First-principles data

ordered W$_{0.25}$Mo$_{0.75}$ [P2/m], +0.75% isotropic strain within the (001) plane / PBEsol / electronic DOS in a window of about ±0.2 eV centered on the Fermi energy 0.583 states/eV per atom / strain energy E$_{s}$ 2.431 meV atom⁻¹ / half-trace of the in-plane stress tensor (compression negative) 3.524 GPa
ZrVSiGe [Pmm2], on the lattice of ZrTiSiGe / LDA / electronic DOS in a window of about ±0.2 eV centered on the Fermi energy 0.623 states/eV per atom
intermetallic Hf$_{2}$Ag [Cmmm] / PBEsol / V/N 19.5 Å³ per atom
yttrium germanide (YGe$_{2}$) [P6/mmm] / PBEsol / enthalpy of formation -0.57 eV/atom
Al5PAs2Sb2 [Cm] / PBE / softest optical mode frequency at q = 0 (negative if unstable) 60.96 cm-1
antifluorite rubidium telluride [Fm$\bar{3}$m] / PBEsol (remark: without LO-TO splitting) / maximum zone-center phonon frequency (no LO-TO splitting) 83 cm-1
BN [P-6m2], started as WC type / rev-vdW-DF2 / density 3.488 g/cm³ / mean nearest-neighbour distance 1.812 Å / unit-cell edge length a 2.472 Å / length of lattice vector c 2.233 Å / d$_{min}$(B–any atom) 1.812 Å [experimental value: BN (c-BN, F-43m): density = 3.487 g/cm³ (298 K)]
InGaS2, sheet / r2SCAN / unit-cell edge length a 3.727 Å / mean nearest-neighbour distance 2.435 Å / thickness between the outermost atoms 4.897 Å
cadmium magnesium arsenide (CdMg$_{2}$As$_{2}$) [P$\bar{3}$m1] / MACE-MPA-0+D3(BJ) (machine-learned potential) / V/N 21.8 Å³ per atom
cesium lead selenide (Cs$_{2}$PbSe$_{3}$) [C2/m] / PBEsol / V/N 40.1 Å³ per atom
ruthenium manganese selenide (RuMnSe$_{4}$) [Cmmm] / r2SCAN / electronic DOS in a window of about ±0.2 eV centered on the Fermi energy 0.696 states/eV per atom / spin polarization P close to the Fermi level 23.06 % / largest on-site spin moment 3.471 μ_B
Bi8Se3S [P3m1], +0.8% uniaxial strain along [0001] / GFN1-xTB (tight binding) (remark: doubtful: it relaxed to a cell whose proportions differ from the given one's by over 8%) / strain energy E$_{s}$ 0.122 meV atom⁻¹ / σ$_{uniaxial}$ (tensile > 0) 0.218 GPa